First-principles data

bimolecular gas-phase exchange NbF5 + In(CH3)3 → Nb(CH3)F4 + In(CH3)2F / ωB97X-D3(BJ) / Nb-C distance (new bond in the first product) 2.12 Å / Nb-C Mayer bond order (new bond in the first product) 1.11 / Hirshfeld charge on the Nb in the first product 1.06 e / In-F distance (new bond in the second product) 1.98 Å / In-F Mayer bond order (new bond in the second product) 0.78 / Hirshfeld charge on the In in the second product 0.68 e
bare Cu(111), F atom (bonded to S; F-S 1.57 Å; one of 2 alike) of intact adsorbed SF4, coverage 1.14 per nm² / PBEsol ΔSCF on r2SCAN+rVV10 geometries (remark: not checked against measurements) / core-level F 1s binding-energy shift (relative to F bonded to S in gaseous SF4, F-S 1.56 Å, after adding the adsorbate-free surface's work function) -3.60 eV
CdTe, point defect Rh_Cd / r2SCAN+rVV10 (remark: this charge state isn't settled) / distance from the Rh atom to its nearest neighbour, Te (charge +1) 2.61 Å / displacement of the Rh atom from the lattice site (charge +1) 0.05 Å
reconstructed a-InGaZnO4 surface with OH, further modified with 0.9 HCl per nm², recoil ejection of InCl from the surface, single trajectory, recoil energy 10.08 eV, whole InCl group kicked along the outward surface normal, 5 In–O bonds to the surface, group's In atom 1.94 Å below the topmost atom, 1.16 nm² cell, 0 K / r2SCAN molecular dynamics (remark: may be off, as the trajectory didn't conserve energy well; a learned potential made the glass) / gain in potential energy (at 176.8 fs) 6.83 eV / gain in potential energy (at 233.8 fs) 6.99 eV / gain in potential energy (at 285.92 fs) 6.66 eV / gain in potential energy (at 342.76 fs) 7.55 eV
GaF3 (01-12) with one GaF3 unit added, reaction GaBr2* + F* → GaFBr2(g) at the added Ga atom (originally bonded to 6 F), surface unit cell of 2.01 nm² / r2SCAN+rVV10 (remark: not checked against measurements; a state may be metastable) / desorption energy of the etch product 2.62 eV
bare β-Ga2O3(010), N atom (in C4H12N2Si; bonded to 2 C and Si) of reacted SiH(NMe2)3 (split into C4H12N2Si (on Ga and O), H (on Ga) and C2H6N (on Ga)), coverage 0.73 per nm² / r2SCAN ΔSCF on r2SCAN+rVV10 geometries (remark: not checked against measurements; the surface is metastable, as it has a lower form; other products may be lower) / core-level N 1s binding-energy shift (relative to N bonded to 2 C and Si in gaseous SiH(NMe2)3) 0.83 eV / initial-state part of the N 1s shift (relative to N bonded to 2 C and Si in gaseous SiH(NMe2)3) 1.84 eV / final-state (screening) part of the N 1s shift (relative to N bonded to 2 C and Si in gaseous SiH(NMe2)3) -1.01 eV
ZrO2:Ga (6.25 cat%) in the monoclinic P21/c phase with compensating V_O on 1.56% of sites, polar-phase (111) in-plane lattice, ε∥ = +2%, this phase in its lowest-energy epitaxial orientation, single quasirandom Zr30Ga2O63 supercell / r2SCAN+rVV10 (remark: not checked against measurements) / energy relative to the polar Pca21 film 6.7 meV per formula unit
beta-Si3N4, (V_N–C_Si) defect complex, N site with 3 Si ligands, mean bond length 1.74 Å, net spin moment 1 μB when the charge is -2 and 0 μB when it is -3, metastable geometry at charge -2 / r2SCAN (remark: it has rearranged away from the named sites; the same atoms are lower as another defect) / mass-weighted displacement ΔQ between the charge states (-2/-3) 1.68 amu^½ Å / largest displacement of an atom between the charge states (-2/-3) 0.26 Å
α-cristobalite SiO2(101) slab bearing 4.9 single silanols (≡Si-OH) per square nanometer of surface, band of the Si-O stretch of OH bonded to Si (mixed with the motion of the slab's own bonds; 4 modes per cell) at the reacting site after the step O-HfCl3* + glycol → O-HfCl2(OCH2CH2OH)* + HCl (earlier: HfCl4 binds at O-H and loses Cl as HCl), 1.6 nm² supercell / PBEsol (remark: such values missed their lab check in r2SCAN+rVV10; another conformer than in r2SCAN+rVV10; the product may have lower forms) / harmonic wavenumber (intensity-weighted mean) 954 cm-1
Si, (Te_Si–Au_Si) defect complex, global-minimum configuration found for each charge state / HSE06 / transition level above the valence band top at a hydrostatic volume change of -1.5% (0/-1) 0.922 eV / transition level above the valence band top at a hydrostatic volume change of +1.5% (0/-1) 0.928 eV / transition level above the valence band top at -1% strain under uniaxial stress along [110] in the most favourable orientation (0/-1) 0.897 eV / transition level above the valence band top at +1% strain under uniaxial stress along [110] in the most favourable orientation (0/-1) 0.924 eV
cubic TaC (Fm-3m), point defect Rh_Ta, chemical-potential range limited by precipitation of the pure elements or by vacancies forming spontaneously, without other compounds as competing phases / RPBE on r2SCAN geometries (remark: not checked against measurements) / solution energy (Ta-rich, Rh from bulk Rh) 2.76 eV / solution energy (C-rich, Rh from bulk Rh) 2.34 eV
fluorinated wurtzite ZnO(10-10), with 11.9 F per nm², Cl atom (bonded to 2 Zn of the surface) of reacted TaCl5 (split into Cl4Ta (on F, O and Zn) and Cl (on Zn)), coverage 0.75 per nm² / r2SCAN+rVV10 (remark: the surface is metastable, as it has a lower form; other products may be lower) / shortest bond length Cl-Zn (to the surface) 2.28 Å / longest bond length Cl-Zn (to the surface) 2.33 Å / height above the adsorbate-free surface's top heavy atom 0.0 Å
Co at the Σ9 (221)[1-10] symmetric tilt grain boundary in fcc Ir, 1.13 solute atoms per nm² / RPBE (remark: the same calculation in r2SCAN missed its lab check) / segregation energy from its most stable site in bulk Ir (negative if bound) (most stable site) -0.07 eV
4H-SiC, (P_Si–Cl_C) defect complex, 4H polytype, charge +2, Cs symmetry, local vibrational mode: the 2nd highest of 3, mostly of atoms other than the defect's P, in a phonon gap / r2SCAN / share of the mode's kinetic energy (on a C 1.81 Å from the defect's P, the higher in share of 2 such) 0.35 / share of the mode's kinetic energy (on a C 1.81 Å from the defect's P, the lower in share of 2 such) 0.29 / share of the mode's kinetic energy (on a Si 2.43 Å from the defect's P, the higher in share of 2 such) 0.08 / share of the mode's kinetic energy (on a Si 2.43 Å from the defect's P, the lower in share of 2 such) 0.06 / share of the mode's kinetic energy (on the defect's P) 0.04
gaseous Ru(vtms)(CO)2, name: dicarbonyl(vinyltrimethylsilane)ruthenium / ωB97M-V//ωB97X-D3(BJ) (remark: not checked against measurements) / adiabatic ionization energy 6.46 eV
bimolecular gas-phase exchange RhCl(CO)2 + BBr3 → RhBr(CO)2 + BBr2Cl / collision theory for hard spheres 5 Å across (remark: not checked against measurements; no saddle was found, and the real rate may be far lower) / log10 of an upper bound on the rate constant in cm³ molecule⁻¹ s⁻¹ (100 °C, high-pressure limit) -9.7 / log10 of an upper bound on the rate constant in cm³ molecule⁻¹ s⁻¹ (200 °C, high-pressure limit) -9.6 / log10 of an upper bound on the rate constant in cm³ molecule⁻¹ s⁻¹ (300 °C, high-pressure limit) -9.6 / log10 of an upper bound on the rate constant in cm³ molecule⁻¹ s⁻¹ (400 °C, high-pressure limit) -9.5
hexagonal La2O3, (Hf_La–F_O) defect complex, charge -1, spin 1/2, on the O site with 6 La at a mean 2.73 Å, about C1 symmetry, nucleus: La with 7 O at 2.32 to 2.79 Å, 6.68 Å from the atom with the most spin / r2SCAN on HSE06 geometries (remark: the cell is far too small for this state; the isotropic part lacks core polarization) / isotropic ¹³⁹La hyperfine coupling a 20.6 MHz / axial ¹³⁹La hyperfine coupling b (A∥ = a + 2b) -0.35 MHz
amorphous indium gallium zinc oxide with an atomic ratio of In:Ga:Zn = 3:2:1, O atom (bonded to 2 In and 2 Ga; to 2 In and 1 Ga without the defect; 2.73 Å from the defect) at interstitial H (charge -1; as H on metal; nearest metals Zn at 1.8 Å, In at 1.8 Å, In at 2.7 Å, Zn at 3.3 Å and Zn at 3.3 Å) / LAK on r2SCAN geometries (remark: such values missed their lab check; a learned potential made the glass; usually not the lowest form at this charge; the sign means little, as η is near 1) / quadrupole coupling C_Q of ¹⁷O -2.63 MHz
amorphous gallium-zinc oxide (1:2 Ga:Zn), O atom (bonded to 4 Zn at 1.95 to 2.00 Å), sample 6, generated by quenching, no defect introduced / HSE06 on r2SCAN geometries (remark: such values missed their lab check; a learned potential made the glass) / quadrupole coupling C_Q of ¹⁷O -0.91 MHz
nitrogen dangling bond with two Si neighbours and one Ga neighbour plus an added F atom, near the interface of Si3N4 grown on the polar faces of GaN, 1.3 Å into amorphous Si3N4 from interface 1 (Ga face, (0001), of GaN) / TASK (remark: one site in one model; one charge is only metastable; the glass itself may hold the carrier; a lower structure may be missing; the passivant also bonds to other atoms; the passivant doesn't stay bonded at the defect; the defect moves or rebonds away from this site; the same calculation in HSE06 missed its lab check) / transition level above valence band of GaN (0/-1) -0.53 eV
amorphous indium-gallium oxide (3:1 In:Ga), O atom (bonded to 3 In and 1 Ga; 2.44 Å from the defect) at interstitial H (charge -1; as H on metal; nearest metals In at 1.9 Å, In at 1.9 Å, In at 2.4 Å, In at 3.1 Å and In at 3.2 Å) / r2SCAN (remark: not checked against measurements; a learned potential made the glass; usually not the lowest form at this charge; without the cell's charged background, about 0.2 eV higher per unit of positive charge; with the core hole its sign may differ) / initial-state O 1s binding-energy shift (relative to its element's mean in the defect-free film) -0.13 eV / initial-state O 1s binding-energy shift (relative to the same atom without the defect) -0.28 eV
baddeleyite-type HfO2, (W_Hf–Si_Hf) defect complex, net spin moment: 1 μB for charge +1, 2 μB for charge 0, metastable defect configuration for charge 0 / HSE06 (remark: the host also self-traps holes; such barriers missed their lab check, and real ones can be far lower) / Marcus capture barrier (hole capture at charge 0) 2.33 eV
•In≡P2O dangling bond with an added F, near the Al2O3/InP(001) interface with In termination, 0.4 Å from interface 1 into the InP, whose upper (001) face is cation-terminated and abuts Al2O3 / HSE06 (remark: one site in one model; includes a wider rearrangement of the stack; the site was built around H, so may be tight; a lower structure may be missing; the passivant also bonds to other atoms; not checked against measurements) / passivation reaction energy (negative if exothermic) exchanging atoms with F2 molecules (Fermi level at mid-gap of InP) -3.64 eV / passivation reaction energy (negative if exothermic) from HF, releasing 1/2 H2 (Fermi level at mid-gap of InP) -0.73 eV
amorphous indium gallium zinc oxide with an atomic ratio of In:Ga:Zn = 2:3:1, O atom (neighbours Ga at 1.88 Å (which has 4 O), Zn at 2.09 Å (4 O), In at 2.21 Å (5 O), Ga at 2.23 Å (5 O); 2.1 Å from the defect) at an O vacancy (charge +2; the missing O was bonded to 1 In and 2 Ga; nearest metals In at 2.0 Å, Ga at 2.3 Å, Ga at 2.5 Å, Ga at 3.5 Å and Ga at 3.7 Å) / HSE06 on r2SCAN geometries (remark: such values missed their lab check; a learned potential made the glass; includes a lasting rearrangement of the glass) / quadrupole coupling C_Q of ¹⁷O 2.34 MHz / field-gradient asymmetry η 0.22
Pt(acac)2* + O* → Pt(acac)* + CH3C(O)2CHC(CH3)O* step on platinum (111), acac: acetylacetonate / rev-vdW-DF2 (remark: this method missed its lab check; the saddle is only one stage's, and another may be higher; DFT didn't follow the whole path) / activation barrier from the separately adsorbed reactants 1.59 eV
gaseous AsMe2(OtBu), name: (tert-butoxy)dimethylarsine / ωB97M-V//ωB97X-D3(BJ) (remark: not checked against measurements) / vertical ionization energy 8.50 eV / adiabatic ionization energy 7.95 eV
amorphous In-Ga-Zn oxide (In:Ga:Zn = 2:1:1), O atom (bonded to 1 In, 1 Ga and 1 Zn at 1.83 to 2.10 Å), defect-free, quenched sample 8 / HSE06 on r2SCAN geometries (remark: such values missed their lab check; a learned potential made the glass) / quadrupole coupling C_Q of ¹⁷O 5.58 MHz
aqueous conversion of [CeF3(OH)(H2O)3] (pentagonal bipyramidal, singlet) to [CeF3(OH)(H2O)2] (octahedral, singlet), any H2O consumed or released counted as liquid water / PBE0-D3(BJ)/SMD//B3LYP-D4 with no outer waters (remark: not checked against measurements) / standard Gibbs energy change at 25 °C -10.3 kJ/mol
amorphous indium gallium zinc oxide with an atomic ratio of In:Ga:Zn = 1:4:1, mean spectrum of 8 random O atoms, quenched, defect-free, sample ID 6, 1 eV broadening applied, energy calibrant: measured ZnO peak / r2SCAN with a full core hole (remark: not checked against measurements; a learned potential made the glass) / peak cross-section of the O K-edge absorption (the only peak) 0.98 Mb
the reaction Mo(N(CH3)2)4* → Mo(CH3NCH2)(N(CH3)2)3* + H* on Mo(321) precovered with 5.4 Al per nm², 1.67 nm² cell / harmonic transition-state theory on rev-vdW-DF2 (remark: this method missed its lab check on clean surfaces' barriers; may be too fast, as any rise to the separated fragments isn't counted) / log10 of the forward rate constant in s⁻¹ (200 °C) 12.0 / log10 of the forward rate constant in s⁻¹ (300 °C) 12.2 / log10 of the forward rate constant in s⁻¹ (400 °C) 12.3 / log10 of the reaction probability per collision from the gas (300 °C) 0.0
HfZrO4 (Pc), Al on Hf's site next to Si on Hf's site, polar orthorhombic phase, Hf and Zr in alternate (001) planes, charge 0, spin 1/2, about C1 symmetry, nucleus: Zr with 7 O at 2.02 to 2.37 Å, 2.15 Å from the atom with the most spin / DD-PBE0 on HSE06 geometries (remark: a lower, rearranged state exists) / quadrupole coupling eQVzz/h of ⁹¹Zr 34.6 MHz / net spin on the atom (in its Voronoi cell) -0.009 electrons
initially clean Ge(100)-p(2×2) (asymmetric dimers) with 12.5 Cl/nm² added, recoil ejection of GeCl2 from the surface, recoil group: whole GeCl2, direction: outward normal, Ge-Ge bonds to surface: 2, depth of group's Ge below highest atom: 1.46 Å, cell: 1.28 nm², temperature: 0 K / r2SCAN (remark: this method missed its lab check on differences between elements' cohesive energies) / frozen-atom removal energy (to take neutral GeCl2 far away with every atom frozen) 2.28 eV